| formula | symmetry | case | functional | heat of formation [eV per atom] |
|---|---|---|---|---|
| trigonal ordered Mg0.5Cd0.5Se | P3m1, No. 156 | P3m1 order with 25% unlike pairs | GGA-PBE | -0.93 |